ScCuB (Cmcm, orthorhombic), (100) slab, 3.4 Å thick by r2SCAN -> density of states within about 0.2 eV of the Fermi level 0.974 states/eV per atom
Ba3SrCd4Sb4Br4 (Pm, monoclinic) by PBEsol -> energy of mixing from SrCdSbBr and BaCdSbBr in the R-3m structure -0.500 meV/atom
LaPdAuSn2 (P4/nmm, tetragonal), (100) slab, 4.6 Å thick by r2SCAN+SOC -> work function 4.21 eV
Mg2AgGaSe4 (I-42m) by SOGGA -> energy of formation -0.75 eV/atom